When gaseous BMe(NEtMe) (name: (ethylmethylamido)(methyl)boron) is calculated with binary-encounter-Bethe (BEB) theory on Hartree-Fock orbitals with an ωB97M-V threshold (remark: not checked against measurements), the total electron-impact ionization cross section at 50 eV is 14.3 Å², the total electron-impact ionization cross section at 70 eV is 15.1 Å², the total electron-impact ionization cross section at 100 eV is 14.7 Å², the total electron-impact ionization cross section at 200 eV is 11.6 Å², the total electron-impact ionization cross section at 500 eV is 6.79 Å² and the total electron-impact ionization cross section at 1000 eV is 4.11 Å².